Calculated properties

Cd<sub>3</sub>ZnS<sub>2</sub>Te<sub>2</sub> (Cm, no. 8) / vdW-DF3-opt1 / volume 27.5 Å³/atom
AlLiRb<sub>2</sub>F<sub>6</sub> (P-3m1, no. 164) / r2SCAN / volume 14.6 Å³/atom
ZnInHf (P4/nmm, no. 129) / vdW-DF-cx / volume 20.2 Å³/atom
CoGeSi (P21/m) / r2SCAN / volume 13.4 Å³/atom
BeHF (I2<sub>1</sub>2<sub>1</sub>2<sub>1</sub>, no. 24) / MS1 / volume 10.8 Å³/atom
Nb<sub>2</sub>InLuO<sub>8</sub> (Cm, no. 8) / PBEsol / volume 14.4 Å³/atom
LaCsO<sub>2</sub> (P6<sub>3</sub>/mmc, no. 194) / HSE06 / volume 21.1 Å³/atom
ZnHg<sub>3</sub>MgTe<sub>5</sub> (R3m, no. 160), at 4.5 GPa / r²SCAN+D3(BJ)-ATM / volume 30.5 Å³/atom
Sr2MgCu (Cmmm) / PET-MAD-S 1.6 (machine-learned potential) / volume 31.4 Å³/atom
WNb<sub>2</sub>CN<sub>2</sub> (Pm, no. 6) / TM / volume 10.7 Å³/atom
aluminium monotelluride (Fm-3m, no. 225) / SCAN / volume 24.6 Å³/atom
InCoIrSc (I-4m2, no. 119) / HSE12s / volume 15.6 Å³/atom
AuCs<sub>3</sub>I<sub>2</sub> (I4/mmm, no. 139) / r²SCAN+D3(BJ) / volume 54.2 Å³/atom
BiZrLa (P4/nmm, no. 129) / r2SCAN / volume 29.6 Å³/atom
AlV<sub>3</sub>Ta<sub>2</sub> (R-3m, no. 166) / HSE06 / volume 14.9 Å³/atom
InZnTiHf (P4mm, no. 99), +2.4% biaxial strain in the (001) plane / rev-vdW-DF2 / volume 18.7 Å³/atom